{"formula": "titanium selenide Ti2Se3", "sg": "P21/m, monoclinic", "xc": "DFT (PBEsol)", "volume per atom [Å3/atom]": 19.5}